LiScF4 [R-3m], +1.5% shear strain between [0001] and [1-100] by DFT (PBE) -> ΔE vs. the undeformed cell 0.263 meV atom⁻¹, shear stress 0.496 GPa
TaScB₂ [Pmn2₁, No. 31] by DFT (PBEsol) -> average volume per atom 11.9 Å3/atom